Computed values

We ran transition-state theory on RPBE//r2SCAN+rVV10 on the etch step *OH + *OH → *O + H2O(g) (H2O forming from OH and a neighbouring OH; once the site has reacted with 2 HCl) on clean m-ZrO$_2$(-111) (lateral cell area of 1.33 nm²) (remark: not checked against measurements; the initial surface may have a lower form; the products lie above the transition state) and found that its log10 of the rate constant for crossing the barrier (in s⁻¹) at 25 °C is -10.8, its log10 of the rate constant for crossing the barrier (in s⁻¹) at 250 °C is -0.5 and its log10 of the rate constant for crossing the barrier (in s⁻¹) at 600 °C is 5.0. When an ordered monolayer of the phosphonic acid C4H11O3P (R-PO(OH)2 → RPO3H* + ½ H2, R = butyl) on (0001) face of bare titanium is calculated with rev-vdW-DF2 (remark: not checked against measurements; r2SCAN+rVV10's magnetism here may be an artefact; a small difference, which magnifies errors; at one density or more, without spin, though the layer may be magnetic; at one density or more, a packing that reacted further is lower, so the layer may not last), the energy change per molecule added on taking the packing density from 3.37 to 3.85 per nm² (negative if energy is released) is -3.5 eV.